| Formula | Functional | Volume per atom [A^3/atom] |
|---|---|---|
| PdCoO2 delafossite | DFT (LDA) | 10 |